DFT results

rutile (TiO2), molybdenum at the titanium position (MoTi), spin magnetic moments of 1 and 2 μB in charge states +1 and 0, respectively by DD-r²SCAN (remark: depends on the cell's size; the host also self-traps holes; such values missed their lab check) -> emission width at 0 K (hole capture at charge 0) 0.45 eV
α-quartz SiO2(10-10) with 7.6 × 10¹⁴ vicinal silanols cm⁻², etch step (*O)3SiF + HF(g) + HF(g) → (*O)2SiF2 + *OH + HF(g) (HF breaking the Si-O back bond, with a second HF as the proton's relay), lateral cell size: 1.31 nm² by transition-state theory on RPBE//r²SCAN+rVV10 (remark: r2SCAN+rVV10 missed its lab check on barriers; a lower path may exist; the reference surface relaxed to a lower form) -> log10 of the rate constant of crossing the barrier in s⁻¹ (from the adsorbed state, 25 °C) -29.1, log10 of the rate constant of crossing the barrier in s⁻¹ (from the adsorbed state, 250 °C) -11.6, log10 of the rate constant of crossing the barrier in s⁻¹ (from the adsorbed state, 600 °C) -2.4
clean (0001) surface of ruthenium, band of the rock of CH2 bonded to C and three Ru (2 modes per cell) at the reacting site after the step ZnEt* → Zn* + Et* (earlier: ZnEt2 dissociates at its bond to Et), slab model with a cell area of 1.0 nm² by r²SCAN+rVV10 (remark: not checked against measurements; the product may have lower forms) -> infrared intensity (per cell, field normal to the surface) 0.0 km/mol
single Ag adatom at a close-packed step on the Al(100) surface by transition-state theory on PBEsol with r²SCAN+rVV10's prefactor (remark: the same calculation in r2SCAN+rVV10 missed its lab check on barriers) -> rate per path of hopping on the terrace (25 °C) 44 s⁻¹, rate per path of hopping on the terrace (100 °C) 6600 s⁻¹, rate per path of hopping on the terrace (250 °C) 2e+06 s⁻¹, rate per path of hopping on the terrace (400 °C) 4.7e+07 s⁻¹